First-principles data

BaSrCa4P2Bi2 [I4mm]
functional: DFT-r2SCAN
atomic volume: 37.0 A^3/atom

Sr₃MnN₃ [P6₃/m], biaxially strained by -1% in the (0001) plane
functional: DFT-r2SCAN
density of states N(E) averaged over approximately EF ± 0.4 eV: 0.412 states/eV per atom
highest spin magnetic moment among all atomic sites: 1.413 μ_B
energy difference ΔE with respect to the unstrained lattice: 1.386 meV atom⁻¹
⟨σ∥⟩ (tension positive): -0.975 GPa

TaTiMoPd [P4mm]
functional: DFT (LDA)
density of states N(E) averaged over approximately EF ± 0.2 eV: 0.806 states/eV per atom
average Fermi velocity: 3.421 10⁵ m/s

TiZrN₂ [C2/m], +1.6% strain applied along the [010] axis
functional: PET-OMAD-S (machine-learned potential)
energy difference ΔE with respect to the unstrained lattice: 2.508 meV atom⁻¹
uniaxial stress σ (positive in tension): 4.689 GPa

Co₂Ni₃ [Immm]
functional: PET-OMat-S (machine-learned potential)
lowest optical phonon frequency at Γ (imaginary shown as negative): 125.8 cm⁻¹

InAl₃Sb₃As [P3m1], biaxially strained by -1% in the (112̄0) plane
functional: DFT-PBEsol
calculated Eg: 0.00 eV

Pd₂Zn₃ [P3̄m1], (0001) in-plane biaxial strain of +3%, no out-of-plane cell relaxation
functional: SCAN
density of states N(E) averaged over approximately EF ± 0.2 eV: 0.354 states/eV per atom

Co2AgS4 [Fd-3m]
functional: DFT-r2SCAN
lattice parameter a: 9.699 angstrom
volumetric mass density: 5.154 g/cm3
mean nearest-neighbour distance: 2.282 angstrom
shortest S–neighbor distance in the first coordination shell: 2.261 angstrom
longest S bond length in the first coordination shell: 2.409 angstrom

PbCd₃Te₄ [R3m]
functional: DFT-HSE06
atomic volume: 38.1 A^3/atom

NaLuAg₂Cl₆ [R3], 6 GPa
functional: DFT-PBEsol
elastic stiffness coefficient c33: 71.23 GPa
elastic stiffness coefficient c44: 2.33 GPa
Poisson's ratio (Voigt–Reuss–Hill average): 0.477
vL (polycrystal): 3.573 km s⁻¹

Sr₂FeAsO₆ [I4/m], spins antiparallel between neighbouring (101) planes
functional: DFT-PBEsol
volumetric mass density: 5.858 g/cm3
mean nearest-neighbour distance: 2.027 angstrom

U3RuRh2Sn3 [P-6], +1.5% biaxial strain in the (0001) plane
functional: DFT-PBEsol
(0001) out-of-plane strain: -1.777 %

1T-VS₂, biaxially strained by -1.5% in the (101̄0) plane
functional: PBEsol+DMFT
maximum long-time d-shell magnetic moment in the paramagnetic phase: 0.346 μ_B
largest equal-time local magnetic moment of any d shell: 1.817 μ_B
ratio of the quasiparticle effective mass to the band mass: 1.345

CSe2 [C2/c]
functional: DFT (LDA)
atomic volume: 25.1 A^3/atom

Mn2IrRh2PtAl2 [I-4]
functional: DFT-PBEsol
density of states N(E) averaged over approximately EF ± 0.4 eV: 0.389 states/eV per atom
spin polarization around the Fermi energy: 44.43 %
highest spin magnetic moment among all atomic sites: 3.603 μ_B
energy difference ΔE with respect to the P4̄m2 arrangement having 100% dissimilar-atom pairs: 11.40 meV atom⁻¹

V₃SnO₈ [P2], biaxially strained by +0.75% in the (100) plane
functional: MACE-MPA-0 (machine-learned potential)
energy difference ΔE with respect to the unstrained lattice: 0.911 meV atom⁻¹
⟨σ∥⟩ (tension positive): 1.801 GPa

ScAgSnS₄ [Imma]
functional: r2SCAN+D3(BJ)-ATM
atomic volume: 22.0 A^3/atom

BeZnSi₂As₄ [P1]
functional: DFT-r2SCAN
calculated Eg: 1.35 eV

α-O [C2/m], +2% [010] uniaxial strain, lateral dimensions fixed
functional: HSE06+D3
shortest O–neighbor distance in the first coordination shell: 1.210 angstrom
longest O bond length in the first coordination shell: 1.210 angstrom

PtAg3Cu4 [Pmm2], +1% biaxial strain in the (100) plane
functional: MACE-MPA-0 (machine-learned potential)
energy difference ΔE with respect to the unstrained lattice: 0.925 meV atom⁻¹
⟨σ∥⟩ (tension positive): 0.961 GPa

VAu [Pm-3m]
functional: MS2
average Fermi velocity: 3.698 10⁵ m/s
spin polarization around the Fermi energy: 42.57 %
highest spin magnetic moment among all atomic sites: 1.962 μ_B

MgCdZn₄Se₆ [P3m1]
functional: DFT-PBEsol
effective mass of electrons: 0.09 m0

Li₂InBS₄ [I4̄]
functional: DFT-PBEsol
calculated Eg: 2.98 eV

K₂HgSiTe₄ [I4̄2m]
functional: DFT-PBEsol
elastic stiffness coefficient c33: 49.85 GPa
elastic stiffness coefficient c44: 5.60 GPa
Poisson's ratio (Voigt–Reuss–Hill average): 0.302
vL (polycrystal): 2.423 km s⁻¹
polycrystalline shear wave velocity: 1.290 km s⁻¹
θD^el: 135.1 K

Ge₃SSe₃Te₂ [P3m1], biaxially strained by -2.4% in the (0001) plane
functional: r2SCAN+D3(BJ)
atomic volume: 23.1 A^3/atom

Ca₂Ni₃CuSiGe [P3m1]
functional: r2SCAN+rVV10
E_form: -0.44 eV/atom

Os₄Pd₅ [I4/mmm]
functional: DFT-PBEsol
remark: without LO-TO splitting
maximum zone-center phonon frequency (no LO-TO splitting): 234 cm⁻¹

MgZnHg₂SeTe₃ [Amm2]
functional: PET-OMat-S (machine-learned potential)
bulk modulus B0: 37 GPa

CS₂ [P4₂/mnm], biaxially strained by +0.75% in the (001) plane
functional: HSE06+D3
calculated Eg: 4.10 eV

TiMo [P4/nmm], lattice fixed to that of MoW
functional: TM
density of states N(E) averaged over approximately EF ± 0.2 eV: 1.416 states/eV per atom
average Fermi velocity: 3.282 10⁵ m/s

ZrBi₂Sb [Cmc2₁]
functional: MACE-MPA-0 (machine-learned potential)
remark: without LO-TO splitting
maximum zone-center phonon frequency (no LO-TO splitting): 149 cm⁻¹

CoPt₄Fe₃ [I4/mmm]
functional: MACE-MPA-0 (machine-learned potential)
remark: not the ground state
atomic volume: 14.0 A^3/atom